Relaxed structures from a DFT study of these cases:
- the Ti-S pair (Ti on Ru's site and S on Ru's site) in Ru (P63/mmc); 96-site supercell
- Ti on Ru's site in Ru (P63/mmc); 96-site supercell
- S on Ru's site in Ru (P63/mmc); 96-site supercell

They can include metastable forms, forms that only their symmetry keeps from distorting, and reference structures, such as a clean host or a free molecule. Many lattices were held, and may come from another functional. Learned potentials proposed many of the starting structures, and made any amorphous part.

A supercell with Ti in place of Ru and S in place of Ru (94 Ru, 1 S and 1 Ti atoms), relaxed in r2SCAN:
96
Lattice="10.8325 0 0 -5.4162 9.3812 0 0 0 12.8055" pbc="T T T"
Ru 8.069 1.586 1.041
Ru 4.053 8.54 1.041
Ru 1.346 8.595 1.047
Ti -0.022 1.551 1.122
Ru 2.713 1.57 1.063
Ru 5.395 1.555 1.063
Ru -1.375 3.921 1.069
Ru 1.362 3.91 1.063
Ru 4.055 3.905 1.066
Ru 6.768 3.903 1.06
Ru -0.008 6.246 1.063
Ru 2.69 6.24 1.063
Ru -2.712 6.252 1.062
Ru 5.41 6.255 1.06
Ru -4.062 8.576 1.069
Ru -1.365 8.596 1.063
S 9.115 0.572 2.938
Ru 1.396 0.778 3.237
Ru 4.036 0.781 3.203
Ru 6.736 0.781 3.205
Ru 2.701 3.123 3.202
Ru 5.418 3.125 3.204
Ru 0.018 3.165 3.237
Ru 8.114 3.189 3.204
Ru -1.352 5.473 3.208
Ru 1.34 5.45 3.203
Ru 4.061 5.475 3.204
Ru 6.763 5.468 3.199
Ru -2.706 7.819 3.208
Ru 0.004 7.82 3.201
Ru 2.69 7.788 3.205
Ru 5.465 7.778 3.204
Ru 5.417 1.562 5.339
Ru 8.149 1.577 5.347
Ru -1.352 3.909 5.341
Ru 4.069 3.913 5.336
Ru 6.774 3.915 5.341
Ru -2.705 6.256 5.344
Ru 0.004 6.26 5.341
Ru 2.707 6.255 5.339
Ru 5.423 6.254 5.341
Ru -4.061 8.601 5.341
Ru -1.347 8.6 5.341
Ru 1.362 8.604 5.343
Ru 4.086 8.615 5.347
Ru 0.017 1.574 5.364
Ru 2.729 1.579 5.359
Ru 1.378 3.919 5.359
Ru 1.362 0.783 7.478
Ru 4.072 0.783 7.473
Ru 6.775 0.788 7.468
Ru 9.489 0.788 7.457
Ru 0.005 3.133 7.478
Ru 2.713 3.13 7.472
Ru 5.422 3.129 7.469
Ru 8.128 3.128 7.467
Ru -1.348 5.477 7.467
Ru 1.36 5.48 7.473
Ru 4.067 5.476 7.469
Ru 6.773 5.474 7.474
Ru -2.701 7.82 7.467
Ru 0.008 7.822 7.471
Ru 2.715 7.819 7.468
Ru 5.419 7.82 7.467
Ru 0.002 1.564 9.623
Ru 2.71 1.567 9.603
Ru 5.414 1.565 9.602
Ru 8.123 1.575 9.593
Ru -1.357 3.909 9.589
Ru 1.358 3.909 9.603
Ru 4.064 3.91 9.607
Ru 6.77 3.91 9.607
Ru -2.708 6.254 9.601
Ru -0.001 6.256 9.604
Ru 2.708 6.251 9.602
Ru 5.418 6.254 9.607
Ru -4.064 8.597 9.589
Ru -1.353 8.597 9.604
Ru 1.357 8.601 9.59
Ru 4.071 8.592 9.593
Ru 1.347 0.776 11.744
Ru 4.053 0.778 11.73
Ru 6.756 0.778 11.721
Ru 9.466 0.775 11.713
Ru -0.009 3.124 11.744
Ru 2.699 3.122 11.744
Ru 5.41 3.122 11.738
Ru 8.127 3.129 11.734
Ru -1.359 5.467 11.734
Ru 1.346 5.466 11.73
Ru 4.054 5.469 11.738
Ru 6.764 5.469 11.732
Ru -2.715 7.817 11.734
Ru -0.001 7.817 11.732
Ru 2.697 7.808 11.721
Ru 5.419 7.819 11.734

A supercell with Ti in place of Ru and S in place of Ru (94 Ru, 1 S and 1 Ti atoms), relaxed in r2SCAN:
96
Lattice="10.8325 0 0 -5.4162 9.3812 0 0 0 12.8055" pbc="T T T"
Ti 0.018 1.534 1.026
Ru 2.723 1.551 1.069
Ru 5.428 1.562 1.07
Ru 8.109 1.571 1.073
Ru -1.362 3.923 1.068
Ru 1.373 3.929 1.08
Ru 4.062 3.914 1.07
Ru 6.778 3.903 1.069
Ru -2.703 6.247 1.076
Ru 0.005 6.252 1.072
Ru 2.707 6.258 1.069
Ru 5.42 6.251 1.076
Ru -4.044 8.554 1.105
Ru -1.365 8.6 1.067
Ru 1.363 8.602 1.075
Ru 4.066 8.573 1.065
Ru 1.361 0.775 3.214
Ru 4.063 0.784 3.198
Ru 6.772 0.783 3.209
Ru 9.478 0.779 3.202
Ru 0.002 3.126 3.204
Ru 2.705 3.12 3.194
Ru 5.418 3.124 3.201
Ru 8.134 3.122 3.197
Ru -1.352 5.469 3.209
Ru 1.357 5.47 3.208
Ru 4.064 5.471 3.205
Ru 6.774 5.47 3.202
Ru -2.701 7.811 3.218
Ru -0.001 7.819 3.199
Ru 2.714 7.816 3.205
Ru 5.415 7.818 3.204
Ru -0.001 1.56 5.317
Ru 2.711 1.567 5.347
Ru 5.415 1.561 5.337
Ru 8.12 1.565 5.34
Ru -1.359 3.908 5.339
Ru 1.361 3.906 5.34
Ru 4.061 3.907 5.331
Ru 6.77 3.905 5.333
Ru -2.708 6.252 5.341
Ru 0.001 6.256 5.336
Ru 2.708 6.253 5.338
Ru 5.415 6.252 5.335
Ru -4.067 8.591 5.346
Ru -1.357 8.601 5.332
Ru 1.352 8.597 5.337
Ru 4.066 8.592 5.342
Ru 1.349 0.779 7.478
Ru 4.061 0.779 7.475
Ru 6.763 0.781 7.466
Ru 9.47 0.774 7.461
Ru -0.001 3.133 7.458
Ru 2.708 3.126 7.463
Ru 5.413 3.126 7.468
Ru 8.124 3.125 7.463
Ru -1.358 5.478 7.465
Ru 1.352 5.474 7.467
Ru 4.06 5.472 7.465
Ru 6.768 5.469 7.47
Ru -2.709 7.817 7.478
Ru -0.008 7.818 7.471
Ru 2.707 7.814 7.472
Ru 5.415 7.818 7.469
Ru -0.029 1.573 9.583
Ru 2.709 1.565 9.62
Ru 5.412 1.565 9.596
Ru 8.113 1.572 9.582
Ru -1.369 3.924 9.585
Ru 1.36 3.921 9.58
Ru 4.062 3.917 9.599
Ru 6.769 3.904 9.601
Ru -2.715 6.254 9.595
Ru -0.002 6.259 9.601
Ru 2.706 6.257 9.598
Ru 5.416 6.253 9.598
Ru -4.069 8.59 9.606
Ru -1.358 8.595 9.61
Ru 1.351 8.601 9.598
Ru 4.067 8.588 9.601
S 1.307 1.256 11.565
Ru 4.122 0.76 11.742
Ru 6.775 0.792 11.734
Ru 9.422 0.761 11.721
Ru 5.414 3.129 11.739
Ru 8.135 3.124 11.739
Ru -0.02 3.192 11.72
Ru 2.73 3.181 11.744
Ru -1.369 5.503 11.736
Ru 1.354 5.475 11.734
Ru 4.077 5.5 11.738
Ru 6.771 5.47 11.737
Ru -2.695 7.792 11.744
Ru 0.003 7.817 11.741
Ru 2.71 7.82 11.734
Ru 5.407 7.79 11.749

A supercell with Ti in place of Ru and S in place of Ru (94 Ru, 1 S and 1 Ti atoms), relaxed in r2SCAN:
96
Lattice="10.8325 0 0 -5.4162 9.3812 0 0 0 12.8055" pbc="T T T"
Ti 0 1.581 1.084
Ru 2.73 1.578 1.072
Ru 5.416 1.557 1.072
Ru 8.103 1.578 1.072
Ru -1.369 3.926 1.07
Ru 1.369 3.926 1.07
Ru 4.062 3.909 1.072
Ru 6.77 3.909 1.072
Ru -2.708 6.252 1.063
Ru 0 6.252 1.075
Ru 2.708 6.252 1.063
Ru 5.416 6.255 1.067
Ru -4.029 8.586 1.081
Ru -1.358 8.602 1.075
Ru 1.358 8.602 1.075
Ru 4.029 8.586 1.081
Ru 1.364 0.784 3.218
Ru 4.061 0.784 3.209
Ru 6.771 0.784 3.209
Ru 9.469 0.784 3.218
Ru 0 3.132 3.214
Ru 2.704 3.127 3.202
Ru 5.416 3.126 3.201
Ru 8.129 3.127 3.202
Ru -1.359 5.473 3.206
Ru 1.359 5.473 3.206
Ru 4.061 5.477 3.195
Ru 6.772 5.477 3.195
Ru -2.702 7.813 3.215
Ru 0 7.822 3.206
Ru 2.702 7.813 3.215
Ru 5.416 7.825 3.199
Ru 0 1.559 5.328
Ru 2.711 1.57 5.344
Ru 5.416 1.563 5.339
Ru 8.121 1.57 5.344
Ru -1.36 3.911 5.345
Ru 1.36 3.911 5.345
Ru 4.061 3.909 5.33
Ru 6.772 3.909 5.33
Ru -2.713 6.255 5.344
Ru 0 6.253 5.336
Ru 2.713 6.255 5.344
Ru 5.416 6.254 5.337
Ru -4.061 8.592 5.343
Ru -1.353 8.598 5.336
Ru 1.353 8.598 5.336
Ru 4.061 8.592 5.343
Ru 1.354 0.78 7.472
Ru 4.063 0.779 7.47
Ru 6.769 0.779 7.47
Ru 9.478 0.78 7.472
Ru 0 3.12 7.466
Ru 2.707 3.125 7.467
Ru 5.416 3.127 7.468
Ru 8.126 3.125 7.467
Ru -1.358 5.476 7.472
Ru 1.358 5.476 7.472
Ru 4.062 5.468 7.465
Ru 6.771 5.468 7.465
Ru -2.707 7.817 7.482
Ru 0 7.818 7.465
Ru 2.707 7.817 7.482
Ru 5.416 7.816 7.48
Ru 0 1.564 9.603
Ru 2.715 1.576 9.595
Ru 5.416 1.56 9.598
Ru 8.118 1.576 9.595
Ru -1.359 3.908 9.593
Ru 1.359 3.908 9.593
Ru 4.062 3.9 9.596
Ru 6.77 3.9 9.596
Ru 5.416 6.246 9.585
Ru -2.715 6.25 9.604
Ru 0 6.254 9.598
Ru 2.715 6.25 9.604
Ru -4.068 8.568 9.594
Ru -1.348 8.598 9.599
Ru 1.348 8.598 9.599
Ru 4.068 8.568 9.594
Ru 1.388 0.822 11.714
Ru 4.059 0.782 11.733
Ru 6.773 0.782 11.733
Ru 9.445 0.822 11.714
Ru 0 3.135 11.722
Ru 5.416 3.125 11.739
Ru 2.72 3.153 11.742
Ru 8.113 3.153 11.742
Ru 4.051 5.446 11.729
Ru 6.782 5.446 11.729
Ru -1.354 5.47 11.733
Ru 1.354 5.47 11.733
Ru -2.652 7.798 11.733
Ru 0 7.826 11.739
Ru 2.652 7.798 11.733
S 5.416 8.305 11.992

A supercell with Ti in place of Ru and S in place of Ru (94 Ru, 1 S and 1 Ti atoms), relaxed in r2SCAN:
96
Lattice="10.8325 0 0 -5.4162 9.3812 0 0 0 12.8055" pbc="T T T"
Ti -0.001 1.563 1.067
Ru 2.737 1.576 1.063
Ru 5.415 1.56 1.063
Ru 8.092 1.576 1.06
Ru -1.383 3.93 1.057
Ru 1.382 3.93 1.057
Ru 4.054 3.904 1.062
Ru 6.777 3.905 1.062
Ru -0.001 6.25 1.066
Ru -2.706 6.257 1.063
Ru 2.704 6.256 1.062
Ru 5.416 6.263 1.063
Ru -4.06 8.568 1.063
Ru -1.359 8.602 1.067
Ru 1.357 8.602 1.067
Ru 4.057 8.566 1.06
Ru 1.398 0.757 3.195
Ru 4.059 0.781 3.203
Ru 6.769 0.782 3.202
Ru 9.425 0.753 3.185
Ru 2.708 3.127 3.2
Ru 5.415 3.128 3.198
Ru 8.122 3.128 3.199
Ru -0.001 3.194 3.176
Ru -1.355 5.474 3.202
Ru 1.353 5.473 3.202
Ru 4.061 5.473 3.197
Ru 6.769 5.473 3.197
Ru -2.709 7.821 3.203
Ru -0.001 7.818 3.199
Ru 2.707 7.82 3.202
Ru 5.415 7.818 3.201
S -0.023 1.599 4.818
Ru 5.415 1.563 5.339
Ru 4.06 3.908 5.337
Ru 6.773 3.908 5.337
Ru -2.707 6.256 5.339
Ru 0 6.251 5.337
Ru 2.706 6.256 5.338
Ru 5.416 6.256 5.337
Ru -1.356 8.601 5.337
Ru 1.356 8.601 5.337
Ru 2.748 1.574 5.357
Ru 8.086 1.574 5.355
Ru -1.382 3.936 5.354
Ru 1.384 3.937 5.354
Ru -4.051 8.558 5.357
Ru 4.052 8.557 5.355
Ru 1.348 0.784 7.5
Ru 4.072 0.779 7.475
Ru 6.763 0.78 7.474
Ru 9.489 0.783 7.5
Ru 0.003 3.117 7.5
Ru 2.704 3.124 7.471
Ru 5.417 3.129 7.477
Ru 8.131 3.124 7.471
Ru -1.355 5.48 7.473
Ru 1.357 5.48 7.473
Ru 4.065 5.471 7.476
Ru 6.77 5.471 7.476
Ru -2.7 7.812 7.475
Ru 0.001 7.818 7.469
Ru 2.703 7.812 7.474
Ru 5.417 7.824 7.471
Ru 0.001 1.563 9.61
Ru 2.716 1.565 9.597
Ru 5.417 1.564 9.605
Ru 8.119 1.565 9.597
Ru -1.358 3.913 9.596
Ru 1.36 3.913 9.596
Ru 4.061 3.907 9.605
Ru 6.774 3.907 9.605
Ru -2.708 6.253 9.605
Ru 0.001 6.255 9.6
Ru 2.71 6.253 9.605
Ru 5.417 6.256 9.605
Ru -4.06 8.592 9.597
Ru -1.352 8.599 9.602
Ru 1.354 8.599 9.601
Ru 4.062 8.592 9.596
Ru 1.364 0.776 11.724
Ru 4.062 0.781 11.736
Ru 6.77 0.781 11.735
Ru 9.469 0.775 11.724
Ru 0 3.138 11.724
Ru 2.702 3.122 11.727
Ru 5.416 3.128 11.738
Ru 8.131 3.123 11.727
Ru -1.354 5.473 11.735
Ru 1.354 5.473 11.735
Ru 4.063 5.472 11.738
Ru 6.77 5.472 11.738
Ru -2.708 7.817 11.736
Ru 0 7.817 11.737
Ru 2.707 7.817 11.735
Ru 5.417 7.825 11.728

A supercell with Ti in place of Ru and S in place of Ru (94 Ru, 1 S and 1 Ti atoms), relaxed in r2SCAN:
96
Lattice="10.8325 0 0 -5.4162 9.3812 0 0 0 12.8055" pbc="T T T"
S 1.795 8.854 1.005
Ti -0.006 1.56 1.07
Ru 2.724 1.57 1.067
Ru 5.363 1.603 1.068
Ru 8.138 1.625 1.07
Ru 1.368 3.92 1.067
Ru 4.067 3.911 1.066
Ru 6.78 3.908 1.066
Ru -1.352 3.959 1.067
Ru -0.012 6.236 1.069
Ru 2.716 6.188 1.068
Ru -2.704 6.256 1.066
Ru 5.42 6.263 1.066
Ru -4.017 8.576 1.067
Ru -1.375 8.598 1.069
Ru 4.123 8.58 1.07
Ru 1.363 0.779 3.222
Ru 4.061 0.776 3.203
Ru 6.759 0.774 3.199
Ru 9.472 0.778 3.229
Ru 0.002 3.136 3.222
Ru 2.705 3.125 3.205
Ru 5.415 3.129 3.205
Ru 8.138 3.129 3.203
Ru -1.358 5.471 3.213
Ru 1.349 5.474 3.203
Ru 4.063 5.47 3.205
Ru 6.769 5.472 3.204
Ru -2.711 7.815 3.213
Ru -0.011 7.812 3.226
Ru 2.696 7.812 3.199
Ru 5.425 7.829 3.203
Ru -0.005 1.561 5.326
Ru 2.713 1.565 5.342
Ru 5.415 1.563 5.33
Ru 8.117 1.569 5.344
Ru -1.362 3.909 5.349
Ru 1.358 3.913 5.342
Ru 4.062 3.908 5.338
Ru 6.77 3.906 5.335
Ru -2.712 6.252 5.338
Ru -0.002 6.251 5.338
Ru 2.707 6.253 5.33
Ru 5.414 6.255 5.335
Ru -4.066 8.592 5.349
Ru -1.358 8.599 5.338
Ru 1.351 8.598 5.324
Ru 4.063 8.591 5.344
Ru 1.35 0.785 7.471
Ru 4.068 0.778 7.468
Ru 6.761 0.781 7.47
Ru 9.474 0.779 7.469
Ru 0.001 3.122 7.471
Ru 2.704 3.125 7.47
Ru 5.413 3.125 7.469
Ru 8.125 3.125 7.47
Ru -1.356 5.474 7.471
Ru 1.354 5.479 7.468
Ru 4.059 5.47 7.469
Ru 6.765 5.469 7.469
Ru -2.708 7.815 7.471
Ru -0.001 7.817 7.469
Ru 2.703 7.81 7.47
Ru 5.414 7.819 7.47
Ru -0.004 1.561 9.616
Ru 2.715 1.565 9.598
Ru 5.414 1.564 9.604
Ru 8.12 1.57 9.596
Ru -1.36 3.91 9.592
Ru 1.359 3.914 9.598
Ru 4.063 3.909 9.6
Ru 6.771 3.907 9.604
Ru -2.711 6.252 9.601
Ru 0 6.252 9.605
Ru 2.707 6.252 9.604
Ru 5.415 6.256 9.604
Ru -4.064 8.593 9.592
Ru -1.355 8.601 9.605
Ru 1.353 8.599 9.613
Ru 4.066 8.593 9.596
Ru 1.365 0.78 11.72
Ru 4.062 0.777 11.736
Ru 6.763 0.783 11.741
Ru 9.477 0.781 11.713
Ru 0.004 3.137 11.72
Ru 2.706 3.126 11.733
Ru 5.416 3.128 11.732
Ru 8.14 3.13 11.737
Ru -1.356 5.474 11.727
Ru 1.35 5.474 11.736
Ru 4.063 5.472 11.732
Ru 6.77 5.472 11.734
Ru -2.708 7.815 11.727
Ru -0.008 7.813 11.719
Ru 2.706 7.81 11.741
Ru 5.427 7.829 11.737

A supercell with Ti in place of Ru and S in place of Ru (94 Ru, 1 S and 1 Ti atoms), relaxed in r2SCAN:
96
Lattice="10.8325 0 0 -5.4162 9.3812 0 0 0 12.8055" pbc="T T T"
S 1.492 3.711 0.649
Ru 2.748 1.541 1.069
Ti 0.01 1.625 1.089
Ru 5.423 1.565 1.067
Ru 8.109 1.573 1.066
Ru -1.421 3.943 1.072
Ru 4.083 3.918 1.073
Ru 6.773 3.906 1.065
Ru -2.715 6.272 1.07
Ru -0.033 6.29 1.085
Ru 2.72 6.285 1.085
Ru 5.41 6.263 1.07
Ru -4.073 8.598 1.069
Ru -1.349 8.598 1.065
Ru 1.355 8.604 1.068
Ru 4.045 8.559 1.065
Ru 1.362 0.792 3.214
Ru 4.062 0.782 3.204
Ru 6.772 0.787 3.205
Ru 9.477 0.779 3.202
Ru 2.693 3.132 3.239
Ru 5.417 3.133 3.203
Ru 8.123 3.13 3.202
Ru -1.357 5.474 3.202
Ru 1.343 5.468 3.229
Ru 4.054 5.475 3.199
Ru 6.767 5.479 3.206
Ru -2.716 7.829 3.211
Ru -0.003 7.828 3.209
Ru 2.71 7.828 3.211
Ru 5.416 7.829 3.203
Ru -0.018 3.171 3.26
Ru -0.004 1.563 5.328
Ru 2.715 1.567 5.339
Ru 5.416 1.566 5.332
Ru 8.122 1.569 5.34
Ru -1.366 3.909 5.346
Ru 1.361 3.912 5.341
Ru 4.063 3.907 5.333
Ru 6.77 3.909 5.337
Ru -2.708 6.256 5.336
Ru 0.001 6.259 5.341
Ru 2.706 6.257 5.34
Ru 5.412 6.256 5.333
Ru -4.066 8.597 5.346
Ru -1.353 8.6 5.339
Ru 1.354 8.599 5.337
Ru 4.064 8.596 5.345
Ru 1.353 0.782 7.456
Ru 4.071 0.774 7.469
Ru 6.77 0.779 7.469
Ru 9.479 0.779 7.471
Ru -0.002 3.121 7.47
Ru 2.713 3.12 7.466
Ru 5.422 3.124 7.468
Ru 8.124 3.123 7.471
Ru -1.351 5.475 7.46
Ru 1.355 5.477 7.47
Ru 4.06 5.473 7.455
Ru 6.771 5.473 7.47
Ru -2.706 7.813 7.471
Ru 0.001 7.813 7.475
Ru 2.708 7.811 7.474
Ru 5.417 7.816 7.471
Ru 2.717 1.547 9.58
Ru -0.001 1.555 9.614
Ru 5.421 1.56 9.6
Ru 8.125 1.564 9.6
Ru -1.364 3.912 9.588
Ru 1.364 3.905 9.583
Ru 4.08 3.915 9.583
Ru 6.775 3.904 9.599
Ru -2.704 6.25 9.601
Ru 0.004 6.244 9.616
Ru 2.709 6.244 9.611
Ru 5.413 6.252 9.602
Ru -4.065 8.594 9.592
Ru -1.349 8.591 9.599
Ru 1.356 8.595 9.606
Ru 4.066 8.59 9.597
Ru 1.363 0.768 11.716
Ru 4.068 0.773 11.728
Ru 6.773 0.781 11.731
Ru 9.482 0.774 11.739
Ru -0.029 3.12 11.707
Ru 2.771 3.081 11.67
Ru 5.421 3.127 11.731
Ru 8.136 3.125 11.736
Ru -1.36 5.476 11.741
Ru 4.067 5.477 11.739
Ru 6.77 5.473 11.733
Ru -2.711 7.819 11.732
Ru 0.007 7.808 11.737
Ru 2.707 7.811 11.733
Ru 5.419 7.82 11.74
Ru 1.349 5.466 11.761
